formula & space group & system & theory & quadrupole interaction constant eQV_zz/h for zirconium-91 [MHz] & N↑ − N↓ in the atom's Voronoi cell [electrons] \\
\hline
HfZrO4 & Pc & N on O's site next to Sc on Hf's site, polar orthorhombic phase, Hf and Zr in alternate (001) planes, charge +3, spin 1/2, on the O site with 2 Hf and 1 Zr at a mean 2.11 Å, about C1 symmetry, nucleus: Zr with 7 O at 2.09 to 2.31 Å, 3.06 Å from the atom with the most spin & r2SCAN on HSE06 geometries & -42.3 & 0.011 \\
monoclinic ZrO2 & P2_1/c, No. 14 & yttrium–nitrogen defect pair (YZr–NO), charge +3, spin 1/2, on the O site with 3 Zr at a mean 2.09 Å, about C1 symmetry, nucleus: Zr with 6 O at 2.07 to 2.20 Å and 1 N at 2.42 Å, 2.42 Å from the atom with the most spin & DD-PBE0 on HSE06 geometries & -48.3 & -0.004 \\